r²SCAN+rVV10 run on low-cristobalite SiO₂(101) carrying 4.9 single (Q³) SiOH groups per 100 Å², reaction O-Zr(NMe2)3* + N2H4 → O-Zr(NMe2)2(NHNH2)* + HNMe2 (co-reactant's ligand exchange; following O-H* + Zr(NMe2)4 → O-Zr(NMe2)3* + HNMe2; the grafted Zr is bonded to one O and one OH of the surface), 1.63 nm² supercell (remark: other bonds change too; the starting surface has a lower form) finished: zero-point correction to the reaction energy (from the separated reactants to the separated products) = 0.03 eV
r²SCAN+rVV10 run on Mo₂N(001) (β phase, bare surface), etch step ClF3(g) → Cl (on 2 Mo) + 3 F (each on 1 Mo) (ClF3 breaking its Cl-F bond), 1.44 nm² surface cell (remark: its electronic state is in doubt; r2SCAN+rVV10's magnetism here may be an artefact; the surface is metastable, as it has a lower form) finished: zero-point correction to the reaction energy (from the separated reactants to the product) = 0.03 eV
r²SCAN+rVV10 run on (2×1)-reconstructed Ge(100) carrying one F on every dimer atom, etch step (*Ge)2GeF2 + Cl(g) → (*Ge)GeClF2 + *Ge• (Cl• breaking the Ge-Ge back bond; once the site has reacted with 1 F2), 1.28 nm² surface cell (remark: its electronic state is in doubt; without the halogen atom's spin-orbit coupling) finished: zero-point correction to the reaction energy (from the separated reactants to the product) = 0.02 eV
r²SCAN+rVV10 run on bare Ni(111), reaction SiMe3(NMe2) → SiMe3* + NMe2* (dissociative adsorption), 0.83 nm² cell (remark: other bonds change too) finished: zero-point correction to the reaction energy (from the separated reactants to the product) = -0.04 eV